First-principles data

| Crystal | Space group | System | Method | Shortest Ar-W interatomic distance [angstrom] | Ar–vacancy distance (vacancy on the nearest ideal W site) [angstrom] |
|---|---|---|---|---|---|
| tungsten | #229 | Ar trapped at a vacancy, Ar next to 14 W | DFT (r2SCAN) | 2.78 | 0.00 |